{"compound": "Sc5TiN6", "space_group": "C2/m", "system": "V(N)[0] center, 8j site at (0.24, 0.34, 0.74), N-rich conditions", "method": "DFT-r2SCAN", "formation energy [eV]": 4.14}
{"compound": "Sr4Ir0.75Rh0.25O6", "space_group": "R-3c", "system": "randomly substituted solid solution", "method": "DFT-r2SCAN", "V/N [Å³/atom]": 14.8}
{"compound": "ferroelectric orthorhombic hafnium oxide", "system": "F(O)–O(i)", "method": "DFT-HSE06", "remark": "F_O–O_i(-1) has rearranged away from the named sites", "binding energy Eb (energy released on pairing) for EF at midgap [eV]": 1.08}
{"compound": "Cd3BeSe4(110) surface", "space_group": "P-43m", "system": "Se-terminated, with 2 Cd beneath, from the bulk band edges", "method": "DFT-HSE06", "conduction band minimum below the vacuum level [eV]": 4.14}
{"compound": "Gd3ScO6(10-11) surface", "space_group": "R-3", "system": "terminated by half a plane of Gd, with O beneath, from the bulk band edges", "method": "DFT-HSE06", "conduction band minimum below the vacuum level [eV]": 0.06}
{"compound": "ordered Ge0.3125Si0.6875", "space_group": "P1", "system": "As(Ge) center, crystallographic site 1a located at 0.0, 0.87, 0.37", "method": "r²SCAN with HSE06 band edges", "remark": "further charges may be stable", "(+/0) charge transition level above the VBM [eV]": 1.05, "(+/0) charge transition level below the CBM [eV]": 0.02}
{"compound": "3R-copper gallium oxide(01-12) surface", "system": "O-terminated, with CuGa beneath, from the bulk band edges", "method": "DFT-HSE06", "ionization potential [eV]": 5.80}
{"compound": "Zn4SeS3", "space_group": "P-43m", "system": "S on Zn's site", "method": "r²SCAN with HSE06 band edges", "(−/2−) charge transition level above the VBM [eV]": 1.92, "(−/2−) charge transition level below the CBM [eV]": 1.11}